Calculated properties

- S₅Se₃Zn₈ in Pmm2, #25, Zn-site Ga (site 4 of 5), site fraction 1/16: N12 (remark: doubtful: it includes the strain energy of another functional's geometry) substitution energy E_sub 1.54 eV
- Al₃AsP₂ in Cmc2₁, #36, Al-site Pb (site 2 of 3), site fraction 1/36: r2SCAN+rVV10 substitution energy E_sub 2.60 eV
- AgF₆Na₂Tl in R3, #146, Tl-site Sn, site fraction 1/4: r2SCAN+rVV10 substitution energy E_sub -2.58 eV
- cubic perovskite BaNbO₃ in Pm-3m, #221, Nb-site Re, site fraction 1/8: DFT-HSE06 substitution energy E_sub 3.48 eV
- moissanite-6H (CSi), Si-site Cr (site 3 of 3), site fraction 1/24: mBEEF (remark: doubtful: it includes the strain energy of another functional's geometry) substitution energy E_sub 2.60 eV
- AuIn in P6₃/mmc, #194, In-site Hg, site fraction 1/16: DFT-r2SCAN substitution energy E_sub 0.64 eV
- Mo₄S₂Se₃Te₃ in P1, #1, Te-site Sb (site 2 of 3), site fraction 1/6: optB88-vdW (remark: doubtful: it includes the strain energy of another functional's geometry) substitution energy E_sub 1.23 eV
- Ta4AuSiC2 in P-6m2, Cd substituting for Au, 1 in 4: DFT (LDA) (remark: doubtful: it includes the strain energy of another functional's geometry) substitution energy E_sub 0.53 eV
- ClRb in R3m, #160, Rb-site Sr (site 1 of 2), site fraction 1/14: DFT-r2SCAN (remark: doubtful) substitution energy E_sub 0.93 eV
- Al₇Cu in P4/mmm, #123, Cu-site Ag, site fraction 1/8: PET-OMat-S (machine-learned potential) substitution energy E_sub 0.28 eV
- CeNi₉Si₂ in I4₁/amd, #141, Ni-site Co (12-fold site), site fraction 1/18: SevenNet-l3i5 (machine-learned potential) substitution energy E_sub 0.18 eV
- AuIn₄PdSr₂ in Amm2, #38, Pd-site Ni, site fraction 1/4: DFT-HSE06 substitution energy E_sub 1.37 eV
- MoCr2 in Fd-3m, V substituting for Cr, 1 in 16: PET-OMat-S (machine-learned potential) substitution energy E_sub -0.13 eV
- PbSnS2 in P21/c, Al substituting for Pb, 1 in 8: DFT (LDA) (remark: doubtful: it includes the strain energy of another functional's geometry) substitution energy E_sub 0.07 eV
- Al₆Fe in Cmcm, #63, Fe-site Pt, site fraction 1/4: DFT (LDA) (remark: doubtful: it includes the strain energy of another functional's geometry) substitution energy E_sub -0.36 eV
- Bi₄GeSnTe₈, Bi-site Zr (site 2 of 2) in a sheet, site fraction 1/8: DFT-HSE06 substitution energy E_sub -1.46 eV
- CdZn7Te8 in P3m1, Ga substituting for Zn (site 5 of 7), 1 in 21: DFT-HSE06 (remark: doubtful: it includes the strain energy of another functional's geometry) substitution energy E_sub 1.43 eV
- CGaMo₂ MAX phase, Mo-site Nb, site fraction 1/16: DFT-PBEsol substitution energy E_sub -0.85 eV
- AgGeO₅Ta in C2/c, #15, Ag-site Na, site fraction 1/4: DFT-PBEsol substitution energy E_sub -3.61 eV
- TaZn₇ in Fm-3m, #225, Zn-site In (next to 12 Zn), site fraction 1/28: DFT-PBEsol substitution energy E_sub 0.29 eV
- Pt₂Si₃Y₃ in Cmcm, #63, Si-site As (9-fold site), site fraction 1/18: r2SCAN+SOC (remark: doubtful: it includes the strain energy of another functional's geometry) substitution energy E_sub -0.72 eV
- AlB2-type B₂Sc, Sc-site Mn, site fraction 1/8: MACE-MPA-0 (machine-learned potential) substitution energy E_sub 1.62 eV
- In5Al2Sb7 in Cm, Hg substituting for Al (site 1 of 2), 1 in 6: DFT-r2SCAN substitution energy E_sub 0.91 eV
- fluorite-type PtSn₂, Pt-site Ca, site fraction 1/8: PET-OMat-S (machine-learned potential) substitution energy E_sub 1.94 eV